DFT results

Ba$_{4}$Mg$_{3}$Cd (P4/mmm) | DFT-HSE06 | C$_{33}$ 28.99 GPa | C$_{44}$ 17.50 GPa | ν$_{H}$ 0.194 | longitudinal acoustic velocity (polycrystalline average) 3.062 km s⁻¹ | polycrystalline shear wave velocity 1.887 km s⁻¹ | Debye temperature from elastic constants 179.2 K
YZn$_{2}$Al (P6$_{3}$/mmc), on the lattice of YPd2Al | DFT-HSE06 | C$_{33}$ 108.4 GPa | C$_{44}$ 64.10 GPa | ν$_{H}$ 0.242 | longitudinal acoustic velocity (polycrystalline average) 5.196 km s⁻¹ | polycrystalline shear wave velocity 3.030 km s⁻¹ | Debye temperature from elastic constants 376.5 K
Lu$_{2}$GeSe (R-3m), on the lattice of Lu2SiSe | DFT-r2SCAN | C$_{33}$ 137.1 GPa | C$_{44}$ 64.35 GPa | ν$_{H}$ 0.221 | longitudinal acoustic velocity (polycrystalline average) 4.008 km s⁻¹ | polycrystalline shear wave velocity 2.398 km s⁻¹ | Debye temperature from elastic constants 277.6 K
Nb$_{2}$Ru$_{5}$ (R-3m) | DFT-PBEsol | C$_{33}$ 478.6 GPa | C$_{44}$ 26.51 GPa | ν$_{H}$ 0.392 | longitudinal acoustic velocity (polycrystalline average) 5.645 km s⁻¹ | polycrystalline shear wave velocity 2.381 km s⁻¹ | Debye temperature from elastic constants 328.3 K
Al$_{2}$PSb (P3m1) | DFT-PBEsol | C$_{33}$ 137.1 GPa | C$_{44}$ 26.66 GPa | ν$_{H}$ 0.280 | Vickers hardness H$_{V}$ from an empirical formula 5.120 GPa | longitudinal acoustic velocity (polycrystalline average) 5.633 km s⁻¹ | polycrystalline shear wave velocity 3.113 km s⁻¹
La3CuSnS7 (P63) | DFT-PBEsol | C$_{33}$ 83.30 GPa | C$_{44}$ 33.48 GPa | ν$_{H}$ 0.283 | longitudinal acoustic velocity (polycrystalline average) 4.558 km s⁻¹ | polycrystalline shear wave velocity 2.508 km s⁻¹ | Debye temperature from elastic constants 294.6 K
Ni$_{2}$Al$_{3}$ (P-3m1), on the lattice of Rh2Al3 | DFT-HSE06 | C$_{33}$ 185.8 GPa | C$_{44}$ 74.25 GPa | ν$_{H}$ 0.161 | longitudinal acoustic velocity (polycrystalline average) 6.409 km s⁻¹ | polycrystalline shear wave velocity 4.074 km s⁻¹ | Debye temperature from elastic constants 538.9 K
MoIr$_{3}$Al$_{2}$ (P4/mmm) | DFT-r2SCAN | C$_{33}$ 426.2 GPa | C$_{44}$ 185.4 GPa | ν$_{H}$ 0.255 | longitudinal acoustic velocity (polycrystalline average) 5.864 km s⁻¹ | polycrystalline shear wave velocity 3.361 km s⁻¹ | Debye temperature from elastic constants 462.5 K
magnesium boron nitride (P4/mmm) | DFT-r2SCAN | C$_{33}$ 291.3 GPa | C$_{44}$ 27.75 GPa | ν$_{H}$ 0.297 | longitudinal acoustic velocity (polycrystalline average) 8.553 km s⁻¹ | polycrystalline shear wave velocity 4.593 km s⁻¹ | Debye temperature from elastic constants 694.8 K
Cu3Se2 (R32), on the lattice of Pd3Se2 | DFT-PBEsol | C$_{33}$ 35.34 GPa | C$_{44}$ 8.17 GPa | ν$_{H}$ 0.407 | longitudinal acoustic velocity (polycrystalline average) 2.704 km s⁻¹ | polycrystalline shear wave velocity 1.069 km s⁻¹ | Debye temperature from elastic constants 136.7 K
Sr$_{2}$ZrNi$_{3}$Sb$_{4}$ (P-4m2) | DFT-PBEsol | C$_{33}$ 130.3 GPa | C$_{44}$ 29.30 GPa | ν$_{H}$ 0.330 | longitudinal acoustic velocity (polycrystalline average) 4.217 km s⁻¹ | polycrystalline shear wave velocity 2.124 km s⁻¹ | Debye temperature from elastic constants 253.6 K
MoPd4 (R-3m) | DFT-PBEsol | C$_{33}$ 388.4 GPa | C$_{44}$ 67.97 GPa | ν$_{H}$ 0.367 | longitudinal acoustic velocity (polycrystalline average) 5.068 km s⁻¹ | polycrystalline shear wave velocity 2.322 km s⁻¹ | Debye temperature from elastic constants 318.5 K
CaTi$_{2}$In$_{4}$ (I4/mmm) | DFT-r2SCAN | C$_{33}$ 121.8 GPa | C$_{44}$ 47.08 GPa | ν$_{H}$ 0.255 | longitudinal acoustic velocity (polycrystalline average) 4.569 km s⁻¹ | polycrystalline shear wave velocity 2.620 km s⁻¹ | Debye temperature from elastic constants 308.6 K
Pt2Ni3Pb4 (P3m1), on the lattice of Pt2Ni3Sn4 | DFT-r2SCAN | C$_{33}$ 273.1 GPa | C$_{44}$ 63.95 GPa | ν$_{H}$ 0.362 | longitudinal acoustic velocity (polycrystalline average) 4.081 km s⁻¹ | polycrystalline shear wave velocity 1.897 km s⁻¹ | Debye temperature from elastic constants 245.3 K
MoPt7 (P-6m2) | DFT-r2SCAN | C$_{33}$ 389.8 GPa | C$_{44}$ 45.14 GPa | ν$_{H}$ 0.382 | longitudinal acoustic velocity (polycrystalline average) 4.330 km s⁻¹ | polycrystalline shear wave velocity 1.891 km s⁻¹ | Debye temperature from elastic constants 256.1 K
YCuC (P42/mmc) | DFT-HSE06 | C$_{33}$ 207.3 GPa | C$_{44}$ 39.68 GPa | ν$_{H}$ 0.304 | longitudinal acoustic velocity (polycrystalline average) 5.802 km s⁻¹ | polycrystalline shear wave velocity 3.081 km s⁻¹ | Debye temperature from elastic constants 407.4 K
SnSi5C6 (P-4m2) | DFT-r2SCAN | C$_{33}$ 369.5 GPa | C$_{44}$ 214.7 GPa | ν$_{H}$ 0.175 | Vickers hardness H$_{V}$ from an empirical formula 26.21 GPa | longitudinal acoustic velocity (polycrystalline average) 10.36 km s⁻¹ | polycrystalline shear wave velocity 6.504 km s⁻¹
W$_{4}$S$_{7}$Te (P3m1) | GFN1-xTB (tight binding) | C$_{33}$ 101.8 GPa | C$_{44}$ 16.58 GPa | ν$_{H}$ 0.236
SrMg2Cu2 (I4/mmm) | HISS | C$_{33}$ 53.18 GPa | C$_{44}$ 19.87 GPa | ν$_{H}$ 0.379 | longitudinal acoustic velocity (polycrystalline average) 3.777 km s⁻¹ | polycrystalline shear wave velocity 1.666 km s⁻¹ | Debye temperature from elastic constants 196.9 K
TiMnSe8 (P422) | DFT (LDA) | C$_{33}$ 131.7 GPa | C$_{44}$ 15.84 GPa | ν$_{H}$ 0.271 | longitudinal acoustic velocity (polycrystalline average) 4.110 km s⁻¹ | polycrystalline shear wave velocity 2.302 km s⁻¹ | Debye temperature from elastic constants 280.2 K
Mo$_{4}$Ir (I4/m) | DFT-HSE06 | C$_{33}$ 409.8 GPa | C$_{44}$ 114.8 GPa | ν$_{H}$ 0.341 | longitudinal acoustic velocity (polycrystalline average) 5.925 km s⁻¹ | polycrystalline shear wave velocity 2.909 km s⁻¹ | Debye temperature from elastic constants 393.0 K
ScAsTe (P4/nmm) | DFT-PBEsol | C$_{33}$ 121.3 GPa | C$_{44}$ 33.69 GPa | ν$_{H}$ 0.274 | longitudinal acoustic velocity (polycrystalline average) 4.616 km s⁻¹ | polycrystalline shear wave velocity 2.575 km s⁻¹ | Debye temperature from elastic constants 307.7 K
Ca3NbAu4 (P4/mmm) | DFT-PBEsol | C$_{33}$ 112.1 GPa | C$_{44}$ 32.53 GPa | ν$_{H}$ 0.379
tin diselenide (R-3m) | r2SCAN+D3(BJ) | C$_{33}$ 26.60 GPa | C$_{44}$ 7.12 GPa | ν$_{H}$ 0.251